DFT results

r2SCAN+rVV10 gives the Ia-3 Lu2O3(100)/Pnna GeAsSe(001) interface a work of separation of 0.90 J/m², a shortest distance across of 1.80 Å and an interface dipole of -0.89 eV. r2SCAN+rVV10 predicts that the Pm-3m FeCo(110)/Pm-3n V3Sb(110) interface has a work of separation of 4.98 J/m², a shortest distance across of 2.27 Å and a contact potential of 1.17 eV.